Computed values

Ba2AuP (space group R3m) was studied in DFT-PBEsol, where its volume per atom equals 34.8 Å³/atom. Mg2Al2MnS6 (space group C2/m) was studied in TASK, where its maximum local spin moment equals 4.522 μB.